DFT results

compound; case; functional; remark; segregation energy from its most stable form, off the lattice sites beside an empty Si site, in bulk NiSi2 (negative if bound) (most stable site) [eV]
C_Si substitutional defect at the Σ5 (210)[001] symmetric tilt GB in NiSi2 (fluorite); solute coverage of one atom per 1.30 nm²; r²SCAN; "not checked against measurements; the solute relaxes over 1 Å off that site"; -2.31